{"compound": "amorphous InGaZnO4", "system": "O atom (bonded to 1 In and 2 Zn at 1.89 to 2.05 Å), melt-quench model no. 1, without defects", "method": "HSE06 on r2SCAN geometries", "remark": "such values missed their lab check; a learned potential made the glass; the sign means little, as η is near 1", "C_Q (e²qQ/h) of ¹⁷O [MHz]": -5.60}